Calculated properties

SrPb3O4 in Pm, #6 was studied in DFT (r2SCAN) (remark: doubtful: it includes the strain energy of another functional's geometry), where its mixing energy relative to PbO and SrO in the Pbcm structure equals 26.34 meV atom⁻¹.